* D019 AlLa3: DFT (r2SCAN) average DOS within approximately ±0.2 eV of the Fermi level 1.108 states/eV per atom
* Ga3P2N (Cmc2_1), +1.6% uniaxial strain along [001]: HSE06@PBE theoretical bandgap energy 2.34 eV